First-principles data

When an In atom (neighbours O at 2.12, 2.19, 2.21, 2.22 and 2.41 Å; H at 1.85 Å; nearest metal In at 3.03 Å; 1.85 Å from the defect) at an O vacancy holding one H (charge -1; as H on metal; the missing O was bonded to 3 In and 1 Ga; nearest metals In at 2.1 Å, In at 2.2 Å, Ga at 2.5 Å, In at 2.7 Å and In at 3.6 Å) in amorphous In-Ga-O with In:Ga = 3:1 is calculated with LAK on r²SCAN geometries (remark: such values missed their lab check, which had only other elements; a learned potential made the glass; it may ionize in a larger cell; metals trap two of the electrons, and in HSE06 such forms are almost never as stable as charge +1), the quadrupole coupling C_Q of ¹¹⁵In is -76 MHz and the field-gradient asymmetry η is 0.51.
When an In atom (bonded to 5 O; to 6 O without the defect; 3.43 Å from the defect) at an O vacancy (charge +2; the missing O was bonded to 4 In; nearest metals In at 2.3 Å, In at 2.7 Å, In at 2.7 Å, In at 2.8 Å and In at 3.4 Å) in amorphous In-Zn-O with In:Zn = 5:1 is calculated with HSE06 on r²SCAN geometries (remark: such values missed their lab check, which had only other elements; a learned potential made the glass; the sign means little, as η is near 1), the quadrupole coupling C_Q of ¹¹⁵In is 269 MHz.